Formula	Theory	Remark	per-path rate constant for adatom exchange with a surface atom at 250 °C [s⁻¹]	per-path rate constant for adatom exchange with a surface atom at 400 °C [s⁻¹]
a single Ti adatom on Cu(110)	transition-state theory on PBEsol with r2SCAN+rVV10's prefactor	the same calculation in r2SCAN+rVV10 missed its lab check on barriers; the adatom is metastable, as it's lower once it enters or rearranges the surface; the prefactor is assumed, and may be tenfold off; only a scale, as the barrier is under 3 kT	2.5e+11	4.2e+11